Computed values

According to r²SCAN, trigonal ordered Ba0.25Ca0.75Pd2 [P3m1] has a Fermi-level DOS projected onto Ba 5d orbitals (per eV per Ba atom) of 0.19, a Fermi-level DOS projected onto Ca 3d orbitals (per eV per Ca atom) of 0.11 and a Fermi-level DOS projected onto Pd 4d orbitals (per eV per Pd atom) of 0.20.
At the r²SCAN level, orthorhombic Ca-Y-Ir-Ga compound CaYIrGa [Amm2] shows a Fermi-level DOS projected onto Ca 3d orbitals (per eV per Ca atom) of 0.42, a Fermi-level DOS projected onto Y 4d orbitals (per eV per Y atom) of 0.73, a Fermi-level DOS projected onto Ir 5d orbitals (per eV per Ir atom) of 0.33, a Fermi-level DOS projected onto Ga 4s orbitals (per eV per Ga atom) of 0.028 and a Fermi-level DOS projected onto Ga 4p orbitals (per eV per Ga atom) of 0.64.
According to r²SCAN, hexagonal nickel zinc germanide (Ni6Zn2Ge) [P-62m] has a Fermi-level DOS projected onto Ni 3d orbitals (per eV per Ni atom) of 0.85, a Fermi-level DOS projected onto Zn 3d orbitals (per eV per Zn atom) of 0.016, a Fermi-level DOS projected onto Ge 4s orbitals (per eV per Ge atom) of 0.10 and a Fermi-level DOS projected onto Ge 4p orbitals (per eV per Ge atom) of 0.26.
At the r2SCAN+U level, orthorhombic copper cobalt zirconium oxide (Cu3Co4ZrO12) [Immm] shows a Fermi-level DOS projected onto Cu 3d orbitals (per eV per Cu atom) of 0.12, a Fermi-level DOS projected onto Co 3d orbitals (per eV per Co atom) of 0.066, a Fermi-level DOS projected onto Zr 4d orbitals (per eV per Zr atom) of 0.013 and a Fermi-level DOS projected onto O 2p orbitals (per eV per O atom) of 0.066.